Computed values

Compound	System	Functional	Remark	Result
fcc rhodium (111) junction containing 14.2 oxygen atoms per square nanometre at the interface	listed bottom first, close-packed rows parallel across the junction, the two leads twinned	r2SCAN + Landauer transport	this method missed its lab check on sharp joins of pure metals; an idealized interface; it has moments that may be an artifact; a lower structure may exist	Sharvin-corrected specific resistance 0.660 fΩ m²; mean electron reflection probability 58.9 %; Landauer conductance per unit area 0.8929 ×10¹⁵ S/m²
Σ29 (423)[11-2] symmetric tilt grain boundary in CsCl-type IrAl	-	PBEsol with spin–orbit coupling + Landauer transport	the same calculation in r2SCAN missed its lab check on pure metals' clean boundaries	Sharvin-corrected specific resistance 10.1 fΩ m²; mean electron reflection probability 75.6 %; Landauer conductance per unit area 0.07490 ×10¹⁵ S/m²
θ-CuAl2/O/θ-CuAl2 stack ((110) leads, Al-terminated bottom lead, Al2-terminated top lead, 3.3 O atoms/nm²)	listed in order from bottom to top, close-packed rows aligned in plane	LAK + Landauer transport	the same calculation in r2SCAN missed its lab check on sharp joins of pure metals; an idealized interface	Sharvin-corrected specific resistance 0.505 fΩ m²; mean electron reflection probability 30.8 %; Landauer conductance per unit area 0.6094 ×10¹⁵ S/m²
asymmetric 21.8° grain boundary (1 -5 3)/(1 -17 5) (Σ21) in fcc Ir	-	PBEsol + Landauer transport	the same calculation in r2SCAN missed its lab check	Sharvin-corrected specific resistance 0.478 fΩ m²; 1 − T̄ for electrons incident from the (1 -5 3) grain (T̄ = mean transmission probability) 49.3 %; 1 − T̄ for electrons incident from the (1 -17 5) grain (T̄ = mean transmission probability) 49.6 %; Landauer conductance per unit area 1.035 ×10¹⁵ S/m²
Σ51 (551)[1-10] symmetric tilt grain boundary in rock-salt HfN	-	LAK + Landauer transport	the same calculation in r2SCAN missed its lab check on pure metals' clean boundaries; a lower structure may exist	Sharvin-corrected specific resistance 0.851 fΩ m²; mean electron reflection probability 49.4 %; Landauer conductance per unit area 0.5808 ×10¹⁵ S/m²
the bcc Mo(110) / 7 atomic planes of Ti-terminated rock-salt TiN(111) / bcc Mo(110) junction	listed from the bottom up, matched at 10:9:10 surface cells, strained by up to 0.9%, close-packed rows parallel	LAK + Landauer transport	the same calculation in r2SCAN missed its lab check on sharp joins of pure metals; an idealized interface	Sharvin-corrected specific resistance 2.34 fΩ m²; mean electron reflection probability 72.1 %; Landauer conductance per unit area 0.3078 ×10¹⁵ S/m²
Σ27 (115)[1-10] symmetric tilt grain boundary in CsCl-type RuAl	-	LDA + Landauer transport	the same calculation in r2SCAN missed its lab check on pure metals' clean boundaries; its magnetic state is unsure	Sharvin-corrected specific resistance 0.700 fΩ m²; mean electron reflection probability 47.7 %; Landauer conductance per unit area 0.6814 ×10¹⁵ S/m²
Σ85 (11 7 0)[001] symmetric tilt grain boundary in bcc Mo	-	LAK + Landauer transport	the same calculation in r2SCAN missed its lab check	Sharvin-corrected specific resistance 0.838 fΩ m²; mean electron reflection probability 49.1 %; Landauer conductance per unit area 0.5856 ×10¹⁵ S/m²
bcc W(110)/F (12.3 atoms/nm²)/bcc W(110) interface	listed in order from bottom to top, close-packed rows aligned in plane	PBEsol + Landauer transport	the same calculation in r2SCAN missed its lab check on sharp joins of pure metals; an idealized interface	Sharvin-corrected specific resistance 2.75 fΩ m²; mean electron reflection probability 71.0 %; Landauer conductance per unit area 0.2582 ×10¹⁵ S/m²
via-interface model of hcp Ru(0001) below and above 11 atomic planes of N-terminated rock-salt TiN(111)	bottom layer first, near-coincidence cell with 9, 7 and 9 surface unit cells, strain no more than 1.6%, twist angles between neighbouring crystals' close-packed directions θ1 = 19°, θ2 = 19°	PBEsol + Landauer transport	the same calculation in r2SCAN missed its lab check on sharp joins of pure metals; an idealized interface	Sharvin-corrected specific resistance 2.03 fΩ m²; mean electron reflection probability 77.5 %; Landauer conductance per unit area 0.3824 ×10¹⁵ S/m²
asymmetric 44.4° grain boundary (1 -11 5)/(-1 -1 1) (Σ21) in CsCl-type RhAl	-	PBEsol + Landauer transport	the same calculation in r2SCAN missed its lab check on pure metals' clean boundaries; may not be converged	Sharvin-corrected specific resistance 3.41 fΩ m²; 1 − T̄ for electrons incident from the (1 -11 5) grain (T̄ = mean transmission probability) 60.9 %; 1 − T̄ for electrons incident from the (-1 -1 1) grain (T̄ = mean transmission probability) 58.8 %; Landauer conductance per unit area 0.1754 ×10¹⁵ S/m²
asymmetric 10.9° tilt grain boundary about [0001], (1 -2 1 0)/(1 -3 2 0) in hcp Ru	-	PBEsol + Landauer transport	the same calculation in r2SCAN missed its lab check; a lower structure may exist; a form of nearly equal energy has another resistance	Sharvin-corrected specific resistance 0.355 fΩ m²; 1 − T̄ for electrons incident from the (1 -2 1 0) grain (T̄ = mean transmission probability) 33.2 %; 1 − T̄ for electrons incident from the (1 -3 2 0) grain (T̄ = mean transmission probability) 34.9 %; Landauer conductance per unit area 0.9586 ×10¹⁵ S/m²
asymmetric 46.8° grain boundary (1 -12 8)/(14 -3 2) (Σ19) in CsCl-type NiAl	-	r2SCAN + Landauer transport	this method missed its lab check on pure metals' clean boundaries; a form of nearly equal energy has another resistance	Sharvin-corrected specific resistance 0.775 fΩ m²; 1 − T̄ for electrons incident from the (1 -12 8) grain (T̄ = mean transmission probability) 45.0 %; 1 − T̄ for electrons incident from the (14 -3 2) grain (T̄ = mean transmission probability) 42.9 %; Landauer conductance per unit area 0.5665 ×10¹⁵ S/m²
superlattice intrinsic stacking fault on (1 1 1) with displacement vector 1/3[-1 -1 2] in L12 Al3Sc	-	PBEsol + Landauer transport	the same calculation in r2SCAN missed its lab check on pure metals' clean boundaries	Sharvin-corrected specific resistance 0.614 fΩ m²; mean electron reflection probability 25.1 %; Landauer conductance per unit area 0.4095 ×10¹⁵ S/m²
the bcc W(110) / 2 atomic planes of bcc Mo(110) / bcc W(110) junction	listed from the bottom up, strained by up to 0.4%, close-packed rows parallel	PBEsol + Landauer transport	the same calculation in r2SCAN missed its lab check on sharp joins of pure metals; an idealized interface	Sharvin-corrected specific resistance 0.165 fΩ m²; mean electron reflection probability 12.8 %; Landauer conductance per unit area 0.7752 ×10¹⁵ S/m²
fcc Ir(111) / Al-terminated θ-CuAl2(110) junction	bottom-to-top order, commensurate at 3:1 surface unit cells, ≤2% strain, close-packed directions aligned	PBEsol + Landauer transport	the same calculation in r2SCAN missed its lab check on sharp joins of pure metals; an idealized interface	Sharvin-corrected specific resistance 1.59 fΩ m²; average probability that an electron coming from the lower Ir is reflected 77.8 %; mean interface reflection probability for electrons from the upper CuAl2 54.4 %; Landauer conductance per unit area 0.4166 ×10¹⁵ S/m²
the extrinsic stacking fault on (1 1 1) with displacement vector 1/6[1 1 -2] on each of two planes in fcc Cu	-	r2SCAN + Landauer transport	this method missed its lab check	Sharvin-corrected specific resistance 0.0333 fΩ m²; mean electron reflection probability 3.59 %; Landauer conductance per unit area 1.077 ×10¹⁵ S/m²
hcp Ru(0001) / D513 Pd2Al3(11-20) junction	bottom-to-top order, commensurate at 12:2 surface unit cells, ≤2.4% strain, close-packed directions aligned	LAK + Landauer transport	the same calculation in r2SCAN missed its lab check on sharp joins of pure metals; an idealized interface	Sharvin-corrected specific resistance 2.35 fΩ m²; average probability that an electron coming from the lower Ru is reflected 83.4 %; mean interface reflection probability for electrons from the upper Pd2Al3 48.2 %; Landauer conductance per unit area 0.2800 ×10¹⁵ S/m²
Ti substituting for Si at the asymmetric 82° grain boundary (-1 3 -2)/(-1 0 1) in C54 TiSi2	lowest arrangement found, 9.93 antisite atoms per nm², with a the shortest axis and c the longest	PBEsol + Landauer transport	the same calculation in r2SCAN missed its lab check on pure metals' clean boundaries; a lower structure may exist; may depend on the cell's size	Sharvin-corrected specific resistance 3.35 fΩ m²; 1 − T̄ for electrons incident from the (-1 3 -2) grain (T̄ = mean transmission probability) 67.7 %; 1 − T̄ for electrons incident from the (-1 0 1) grain (T̄ = mean transmission probability) 68.5 %; Landauer conductance per unit area 0.2031 ×10¹⁵ S/m²
Σ9 (114)[1-10] symmetric tilt grain boundary in fluorite CoSi2	-	LAK + Landauer transport	the same calculation in r2SCAN missed its lab check on pure metals' clean boundaries	Sharvin-corrected specific resistance 1.64 fΩ m²; mean electron reflection probability 56.4 %; Landauer conductance per unit area 0.3446 ×10¹⁵ S/m²
Σ31 (7-32)[11-2] symmetric tilt grain boundary in fcc Al	-	PBEsol + Landauer transport	the same calculation in r2SCAN missed its lab check	Sharvin-corrected specific resistance 0.268 fΩ m²; mean electron reflection probability 28.8 %; Landauer conductance per unit area 1.074 ×10¹⁵ S/m²
asymmetric 48.2° grain boundary (5 -7 1)/(-1 -1 1) (Σ15) in L12 Ni3Si	-	r2SCAN + Landauer transport	this method missed its lab check on pure metals' clean boundaries; a form of nearly equal energy has another resistance	Sharvin-corrected specific resistance 10.1 fΩ m²; 1 − T̄ for electrons incident from the (5 -7 1) grain (T̄ = mean transmission probability) 76.2 %; 1 − T̄ for electrons incident from the (-1 -1 1) grain (T̄ = mean transmission probability) 76.4 %; Landauer conductance per unit area 0.07527 ×10¹⁵ S/m²
Σ7 (321)[-111] symmetric tilt grain boundary in fcc Ag	-	r2SCAN + Landauer transport	this method missed its lab check	Sharvin-corrected specific resistance 0.172 fΩ m²; mean electron reflection probability 13.2 %; Landauer conductance per unit area 0.7679 ×10¹⁵ S/m²
W-rich antiphase boundary on (0 0 1) with displacement vector 1/3[0 0 -1] in C11b WSi2	-	LAK + Landauer transport	the same calculation in r2SCAN missed its lab check on pure metals' clean boundaries; sensitive to the cell, as the crystal has few channels	Sharvin-corrected specific resistance 13.8 fΩ m²; mean electron reflection probability 63.6 %; Landauer conductance per unit area 0.04617 ×10¹⁵ S/m²